Calculated properties

We ran DFT-r2SCAN on substitutional Ga on an Al site near the amorphous Al$_{2}$O$_{3}$/amorphous InGa$_{3}$Zn$_{2}$O$_{8}$ interface (1.2 Å into the amorphous Al2O3 from interface 2, at a site bonded to 4 O) (remark: one site in one model; shallow levels aren't counted; includes a wider rearrangement of the stack) and found that its stable charge across the gap of amorphous InGa3Zn2O8 is 0.00 e.